Simulation summary

formula & symmetry & system & theory & remark & result \\
\hline
ZrRu(110) contact to PZT 50/50 (100) [perovskite (110)] & - & - & r2SCAN+rVV10 with HSE06 band edges & this method failed a lab check: a barrier's change between two metals on one substrate & electron injection barrier 0.53 eV; hole injection barrier 2.58 eV \\
interface between copper and CdZnTe$_{2}$(001) & - & - & r2SCAN with HSE06 band edges & this method failed a lab check: a barrier's change between two contacts on one III–V crystal; this method failed a lab check: a barrier's change between two nitrides or other such compounds on Si or Ge & electron injection barrier 0.54 eV \\
Ca2ZrTiSi2O10 & P-1 & Nb on Ti's site & r2SCAN with HSE06 band edges & further charges may be stable & donor ionization energy (+/0) 0.89 eV \\
rhombohedral Al$_{2}$Zn$_{3}$SeS$_{5}$ & R3 & - & r2SCAN meta-GGA & - & ordinary index of refraction n$_{o}$ (E ⊥ c) 2.250; n (E ∥ c) 2.261 \\
tetragonal RhNiBa$_{2}$Si$_{2}$ & P$\bar{4}$m2 & - & r2SCAN+SOC & - & MAE per unit volume -0.010 MJ/m³; MAE -0.010 meV per magnetic atom \\
orthorhombic Pd$_{2}$IrTa & Amm2 & 193Ir Mössbauer spectroscopy & r2SCAN meta-GGA & - & ΔE$_{Q}$(Ir) 2.46 mm/s; electric field gradient V$_{zz}$ at Ir 15.9 ×10²¹ V/m²; EFG asymmetry parameter η at the Ir site 0.18 \\
monoclinic ZrCu$_{2}$Te$_{3}$ & C2/m & vacant Te site, on the 4i (0.42, 0, 0.64) site & HSE06 hybrid DFT & further charges may be stable & transition level ε(2+/+) measured from the VBM 0.02 eV; transition level ε(2+/+) measured down from the CBM 0.28 eV \\
tetragonal Pt$_{8}$Ir & I4/mmm & - & r2SCAN meta-GGA & - & universal anisotropy index A^U 0.21 \\
rhombohedral MgBi$_{2}$Te$_{4}$ & R$\bar{3}$m & - & r2SCAN+SOC & The undoped crystal's own electrons and holes change the coefficient by 10 μV/K or more up to 10¹⁸ per cm³ at 300 K, up to 10¹⁹ at 600 K and up to 10²⁰ at 900 K, and the second set's often at heavier doping and lower temperature too. Those values, of which some even have their sign reversed, hang on the gap, and on giving electrons and holes the same relaxation time. r2SCAN usually makes a gap too narrow. HSE06 gives these bands a gap of 0.16 eV & Seebeck coefficient along c at zero doping and T = 900 K 56 μV/K \\
rhombohedral GaZn$_{8}$Au$_{6}$ & R$\bar{3}$ & 197Au Mössbauer spectroscopy & r2SCAN meta-GGA & - & ΔE$_{Q}$(Au) -0.79 mm/s; electric field gradient V$_{zz}$ at Au -7.35 ×10²¹ V/m²; EFG asymmetry parameter η at the Au site 0.30 \\
Cs2PdHg2H4 & I4/mmm & - & r2SCAN shifted to the HSE06 gap & - & α$_{dir}$(589 nm) 31 per μm \\
orthorhombic MgBaF$_{4}$ & Cmc2$_{1}$ & Fe substitutional on Mg, at the allowed chemical potentials that minimize its formation energy & r2SCAN with HSE06 band edges & - & formation energy in the 0 charge state with the Fermi level at the valence band maximum 0.19 eV \\
tetragonal RuNi$_{3}$La$_{2}$As$_{4}$ & P$\bar{4}$m2 & - & r2SCAN+SOC & - & MAE per unit volume -0.11 MJ/m³; MAE -0.058 meV per magnetic atom \\
hexagonal Ba$_{5}$P$_{3}$ & P6$_{3}$/mcm & - & r2SCAN+rVV10 & - & electron effective mass m$_{n}$* (density of states) 1.6 m0; conduction band effective density of states N$_{c}$ at 300 K 5e+19 cm^-3; ΔE to next CB (same spin) 0.02 eV; m$_{h}$* 2.4 m0; density of states effective mass of holes 5.8 m0; effective density of states at the valence band edge at 300 K 3.5e+20 cm^-3 \\
potassium chloride (001)/aluminum(001) interface & - & - & r2SCAN+rVV10 & - & vertical distance across the interface 3.15 angstrom \\
trigonal ordered CdTe$_{0.8}$Se$_{0.2}$ & P3m1 & n-type conduction & r2SCAN+SOC & The undoped crystal's own electrons and holes change the coefficient by 10 μV/K or more up to 10¹⁸ per cm³ at 900 K, and the second set's often at heavier doping and lower temperature too. Those values hang on the gap, and on giving electrons and holes the same relaxation time. r2SCAN usually makes a gap too narrow. HSE06 gives these bands a gap of 0.89 eV & maximum power factor per unit relaxation time (PF/τ) at 300 K 1.1 ×10¹⁰ W/(m K² s); maximum power factor per unit relaxation time (PF/τ) at 600 K 2.4 ×10¹⁰ W/(m K² s); maximum power factor per unit relaxation time (PF/τ) at 900 K 3.6 ×10¹⁰ W/(m K² s) \\
tetragonal PtIr$_{3}$Sc$_{2}$Si$_{4}$ & P$\bar{4}$m2 & - & r2SCAN meta-GGA & - & electric field gradient V$_{zz}$ at Pt 9.99 ×10²¹ V/m²; EFG asymmetry parameter η at the Pt site 0.00 \\
monoclinic InCa$_{2}$SbP & P2$_{1}$/m & - & r2SCAN+rVV10 & - & visible light transmittance of a 10 nm film 42 % \\
tetragonal BeMgS$_{2}$ & I$\bar{4}$2d & - & r2SCAN meta-GGA & signs depend on the cell's orientation & 41 component of the linear electro-optic tensor r 0.29 pm/V; 63 component of the linear electro-optic tensor r 0.28 pm/V \\
tetragonal PtRhBaGe$_{2}$ & I$\bar{4}$m2 & - & r2SCAN meta-GGA & - & electric field gradient V$_{zz}$ at Pt 9.78 ×10²¹ V/m²; EFG asymmetry parameter η at the Pt site 0.00 \\
CdSnSbAs & Cc & - & GW (G₀W₀@HSE06) & - & computed energy gap 0.20 eV \\
monoclinic C$_{4}$H$_{2}$KN$_{3}$O & P2$_{1}$/c & n-type conduction & r2SCAN+SOC & The electrons are so heavy that they may hop rather than move in bands, which the calculation assumes & thermopower at 900 K for a doping level of 1e+18 cm⁻³ -775 μV/K; thermopower at 900 K for a doping level of 1e+19 cm⁻³ -577 μV/K; thermopower at 900 K for a doping level of 1e+20 cm⁻³ -378 μV/K; thermopower at 900 K for a doping level of 1e+21 cm⁻³ -172 μV/K \\
EuIn & P4/mmm & - & r2SCAN meta-GGA & - & smallest principal value of unscreened ħω_p 4.14 eV \\
cubic ordered AlSb$_{0.125}$As$_{0.875}$ & F$\bar{4}$3m & vacant Sb site & DD-RSH-CAM & further charges may be stable & transition level ε(3+/+) measured from the VBM 0.09 eV; transition level ε(3+/+) measured down from the CBM 1.71 eV; transition level ε(+/-) measured from the VBM 1.20 eV; transition level ε(+/-) measured down from the CBM 0.60 eV \\